At the Stillinger-Weber (force field) level, HgCdSTe [P3m1, trigonal] (-0.75% [11-20] uniaxial strain) (remark: without LO-TO splitting) shows a maximum zone-center phonon frequency (no LO-TO splitting) of 349 cm-1.

According to PET-OMat-S (machine-learned potential), In2Te5 [I4/m, tetragonal] (remark: without LO-TO splitting) has a maximum zone-center phonon frequency (no LO-TO splitting) of 179 cm-1.

At the PET-OMAD-S (machine-learned potential) level, ordered MoGe0.5Si1.5 [Aem2, orthorhombic] (remark: without LO-TO splitting) shows a maximum zone-center phonon frequency (no LO-TO splitting) of 395 cm-1.

According to DFT (LDA), YAl3O6 [R3, rhombohedral] (remark: without LO-TO splitting) has a maximum zone-center phonon frequency (no LO-TO splitting) of 764 cm-1.